MoSn5 (space group I4/mcm)
functional: GGA-PBEsol
density of states within about 0.4 eV of the Fermi level: 0.277 states/eV per atom

tetragonal Fe1 Pt1 Sb2 Zr2 (space group I-42d, #122), Fe_{i}^{0}, 24-atom cell
functional: TASK
remark: doubtful: the run may have ended in a false, metastable or unconverged electronic or spin state
largest spin moment on one atom: 2.309 μB

trigonal Co7 Ni1 Pd2 (space group P3m1, #156)
functional: GGA-PBEsol
formation energy: 0.08 eV/atom

rhombohedral ordered Ge2Sn0.5Si0.5N4 (space group R3m, #160)
functional: SevenNet-0 (machine-learned potential)
volume: 10.5 Å³/atom

tetragonal Mg2 Pd3 Sc1 (space group P4/mmm, #123), V_{Pd}^{0} (next to 4 Mg, 6 Pd and 4 Sc), 24-atom cell
functional: MS-B86bl
density of states within about 0.4 eV of the Fermi level: 0.461 states/eV per atom

trigonal Cl1 Cr1 S1 (space group P3m1, #156), two-dimensional (2D) nanosheet, 3 layers
functional: HISS
theoretical band gap: 1.96 eV

atokite (Pd3Sn), Mn_{Sn}, 1 in 8
functional: r²SCAN
remark: doubtful: the moment doesn't fit the electron count, so bands are partly filled on this k-mesh
net spin moment of the cell: 4.703 μB
largest spin moment on one atom: 4.384 μB

monoclinic ordered PtS0.25SeTe0.75 (space group Pm, #6), Pt_{Se}^{0} (site 1 of 4), 24-atom cell, from the pure elements
functional: MACE-MPA-0 (machine-learned potential)
remark: doubtful: it includes the strain energy of another functional's geometry
formation energy: 1.29 eV

hexagonal O11 Sr1 Ta4 (space group P6322, #182), Pd_{Ta} (site 1 of 2), 1 in 8
functional: SevenNet-l3i5 (machine-learned potential)
substitution energy: 10.59 eV

monoclinic Ba4 Ca3 Sr2 (100) surface (space group C2/m, #12), 9.4 Å film
functional: MS1
remark: doubtful
density of states within about 0.2 eV of the Fermi level: 1.560 states/eV per atom

Nb2Co7 (space group C2/m), (001) surface, 11.7 Å film
functional: HSE
largest spin moment on one atom: 1.949 μB

cubic Au1 Mg7 (space group Fm-3m, #225), N_{i}^{0}, 64-atom cell, Au-rich
functional: OFR2
remark: doubtful: it includes the strain energy of another functional's geometry
formation energy: -1.72 eV